Simulation summary

At the r2SCAN+rVV10 level, a Si atom (in H2ISi; bonded to 2 H and I, and to N of the surface) of reacted SiH2I2 (split into H2ISi (on N) and I (with no bond to the surface)) on Si(100)-2×1 surface saturated with H–Si–Si–NH2 dimers, all oriented the same way within a row (coverage 0.85 × 10¹⁴ cm⁻²) (remark: other products may be lower) shows a bond length Si-H of 1.47 Å, a bond length Si-I of 2.45 Å, a bond length Si-N (to the surface) of 1.81 Å and a height above the adsorbate-free surface's top heavy atom of 1.5 Å. According to r2SCAN+rVV10, a Si atom (in C4H12NOSi; bonded to H, O and N, and to O of the surface) of the adsorbed product of the step O-SiH2(NHtBu)* + OH → O-SiH(NHtBu)(OH)* + H (earlier: SiH2(NHtBu)2 binds at O-H and loses NHtBu as tBuNH2) on (101)-oriented α-cristobalite SiO2 with a single-silanol surface concentration of 4.9 × 10¹⁴ cm⁻² (coverage 0.61 × 10¹⁴ cm⁻²) (remark: the product may have lower forms) has a bond length Si-H of 1.47 Å, a bond length Si-O of 1.64 Å, a bond length Si-N of 1.74 Å, a bond length Si-O (to the surface) of 1.63 Å and a height above the adsorbate-free surface's top heavy atom of 1.4 Å.